DFT results

MnSnNi6 (space group P4/mmm)
functional: DFT-r2SCAN
average DOS within approximately ±0.4 eV of the Fermi level: 0.657 states/eV per atom
electron spin polarization in an energy window around EF: -25.40 %
largest local magnetic moment (spin contribution): 3.633 Bohr magnetons

Cu2Cr3SbS8 (space group R-3m)
functional: HSE12
total magnetic moment per atom: 0.64 Bohr magnetons per atom